First-principles data

At the DFT-LDA level, substitutional boron on the nitrogen site (BN) (site 2 of 5) in ordered Zr$_{0.375}$Ti$_{0.625}$N (space group F222) (on 1 of 16 sublattice sites) (remark: doubtful: it includes the strain energy of another functional's geometry) shows an energy of substitution of 3.32 eV.

At the r2SCAN meta-GGA level, substitutional calcium on the magnesium site (CaMg) (10-fold site) in BaMg$_{8}$Al$_{4}$ intermetallic (space group I4/mmm) (on 1 of 32 sublattice sites) shows an energy of substitution of 0.33 eV.

According to GGA-PBEsol, Gd substituting for La in La2AuIn8 (space group P4/mmm) (1 in 8) has an energy of substitution of 0.22 eV.

According to GGA-PBEsol, substitutional carbon on the boron site (CB) in magnesium rhodium platinum boride MgRh$_{2}$PtB (space group P4/mmm) (on 1 of 8 sublattice sites) has an energy of substitution of 0.91 eV.